Computed values

compound; system; method; remark; total energy relative to AbA Ba stacking [meV per unit cell]; interlayer gap Δz between the interfacial atomic planes [Å]; potential step (top vacuum minus bottom vacuum) [mV]
AbA Ac-stacked BP on MoSSe, with the MoSSe atomic planes Se, Mo, S from the bottom up; anion positions in capital letters, lowest plane first, strained to remove the lattice mismatch; r2SCAN+rVV10; not checked against measurements; 26.95; 3.744; -611.6